Simulation summary

r²SCAN+D3(BJ) run on SbGaSe2Te (space group C2/m), freestanding sheet, thickness of 2 layers finished: computed electronic band gap = 0.47 eV
HSE06 run on MgCd2C3N6 (space group C2/m) finished: computed electronic band gap = 3.78 eV